DFT results

Au2La3Sb3 (P63/mmc) by r²SCAN+rVV10 → N(EF) with SOC 0.07 per eV per atom
Cd3GeBr8 (R-3m) by r²SCAN+rVV10 → average Cd Bader charge 1.08 e, average Ge Bader charge 1.00 e, average Br Bader charge -0.53 e
PdLa2O5 (I4/m) by DFT-r2SCAN → DOS(EF) 0.34 per eV per atom
Ga2CaS4 (Fddd) by DFT-r2SCAN → m*h,∥c 0.51 mₑ, hole mass along the b-axis 1.7 mₑ, hole eff. mass (a direction) 1.8 mₑ
IrFe2Ba3O9 (P-3m1) by r²SCAN+U → elastic constant C11 258 GPa, elastic constant C12 95.4 GPa, elastic constant C13 74.5 GPa, elastic constant C33 267 GPa, elastic constant C44 56.8 GPa, elastic constant C14 25.4 GPa
ZrFr2Te3O12 (R-3m) by r²SCAN + spin-orbit coupling → spin-orbit-induced spin splitting in the valence band 0.00 meV, valence-band linear Rashba/Dresselhaus spin-splitting coefficient 0.00 eV Å, CB spin splitting 0.00 meV, linear spin-splitting coefficient of the conduction band 0.00 eV Å
NbVCP (P-6m2) by DFT-r2SCAN → Nb 4d orbital occupancy per atom 4.2, V 3d orbital occupancy per atom 3.9, EF-referenced center of mass of the occupied V 3d partial DOS -3.08 eV, C 2p orbital occupancy per atom 3.3, EF-referenced center of mass of the occupied C 2p partial DOS -4.66 eV, P 3p orbital occupancy per atom 3.6
Zr5NbMn6 (Immm) by r²SCAN + spin-orbit coupling → magnetocrystalline anisotropy coefficient 0.33 MJ/m³, magnetocrystalline energy 0.077 meV per magnetic atom, μ₀H_a 1.0 T, magnetic hardness parameter √(K/(μ₀M_s²)) 0.81, theoretical limit of the magnetic energy product (BH)_max 128 kJ/m³, spin contribution to the magnetization 0.80 T
FeCo5 (Cmmm) by DFT-r2SCAN → absorption cross section per unit volume of a small sphere in water from 400 to 700 nm 14 μm²/μm³, absorption cross section per unit volume of a small sphere in water from 700 to 1350 nm 4.4 μm²/μm³
MnCu3O6 (Cmmm) by DFT-r2SCAN → avg. spin mag. moment per Mn integration sphere 3.26 μB
In2Eu5Sb6 (Pbam) by r²SCAN+rVV10 → real permittivity ε′ at 633 nm 13, imaginary part of the relative permittivity at 633 nm 8.5
Ta3In2S6 (R32) by DFT-r2SCAN → electric field gradient Vzz at In -5.47 ×10²¹ V/m², asymmetry parameter of the electric field gradient at In 0.00, absolute value of the nuclear quadrupole coupling constant of indium 102 MHz, max. NQR freq. (In) 17.0 MHz, electric field gradient Vzz at S 2.29 ×10²¹ V/m², asymmetry parameter of the electric field gradient at S 0.59
K3PuO4 (Cmmm) by DFT-r2SCAN → formation enthalpy -2.34 eV atom⁻¹
Ga2Ba2Ge2As (C2/m) by DFT-r2SCAN → Ba 5p orbital occupancy per atom 5.9, EF-referenced center of mass of the occupied Ba 5p partial DOS -14.12 eV, Ga 4s orbital occupancy per atom 1.3, EF-referenced center of mass of the occupied Ga 4s partial DOS -6.41 eV, Ga 4p orbital occupancy per atom 2.1, Ge 4s orbital occupancy per atom 1.4
SnBa3P3 (P21/c) by r²SCAN+rVV10 → Ba 5p orbital occupancy per atom 6.0, occupied Ba 5p band centre relative to the VBM -13.53 eV, Sn 5s orbital occupancy per atom 1.3, occupied Sn 5s band centre relative to the VBM -8.17 eV, Sn 5p orbital occupancy per atom 2.5, P 3p orbital occupancy per atom 4.6
Cd4MgS5 (R3m) by r²SCAN+rVV10 → electric field gradient Vzz at Mg 0.012 ×10²¹ V/m², asymmetry parameter of the electric field gradient at Mg 0.00, absolute value of the nuclear quadrupole coupling constant of magnesium 0.060 MHz, max. NQR freq. (Mg) 0.018 MHz
elpasolite GaKRb2F6 by GW (G0W0 from r²SCAN) → theoretical smallest valence-to-conduction band separation at the same k-point 10.89 eV, quasiparticle weight at the valence band maximum 0.81, CBM quasiparticle weight Z 0.90, theoretical band gap including spin-orbit coupling 10.88 eV, theoretical smallest same-k valence-to-conduction gap with SOC 10.88 eV
C16H22Fe3N2O20P4 (P-1) by r²SCAN+rVV10 → formation enthalpy -0.88 eV atom⁻¹
PtNi2LaB (Imma) by DFT-r2SCAN → Ni–B nearest-neighbor distance 1.99 angstrom, Pt–B nearest-neighbor distance 2.21 angstrom, La–B nearest-neighbor distance 3.10 angstrom
Pt5Sr2Ge3 (Ibam) by DFT-r2SCAN → average QTAIM atomic volume of Sr 17.5 Å³, average QTAIM atomic volume of Pt 23.5 Å³, average QTAIM atomic volume of Ge 15.6 Å³
C10H8O4N6 (P-1) by r²SCAN+rVV10 → effective electron mass at 12° to the a direction 1.0 mₑ, me* at 19° from the (010) plane normal 4.9 mₑ
Ag3Au4 (Immm) by DFT-r2SCAN → shear modulus 28.2 GPa, E-modulus 78.9 GPa, Poisson's ratio 0.40, density ρ 15.2 g/cm3, bulk modulus 131 GPa, universal anisotropy index (5G_V/GR + KV/KR − 6) 0.96
BaCu2Zn (Pmmn) by DFT-r2SCAN → imaginary part of the interband dielectric function at 3 eV 5.0, imaginary part of the interband dielectric function at 5 eV 3.8
ZnAg3Ca2 (Cm) by DFT-r2SCAN → average QTAIM atomic volume of Ca 15.0 Å³, average QTAIM atomic volume of Ag 27.6 Å³, average QTAIM atomic volume of Zn 21.8 Å³